First-principles data

Task: estimate the DFT-r2SCAN result for BaSrCa2 (#8).
Answer: electronic DOS at the Fermi energy 0.60 per eV per atom

Q: What does DFT-r2SCAN give for YFeC (#131)?
A: The electronic DOS at the Fermi energy is 0.42 per eV per atom.